Calculated properties

Within r²SCAN+rVV10, triclinic Zn2OTe (space group P1) is found to have a volume of 19.9 Å³/atom.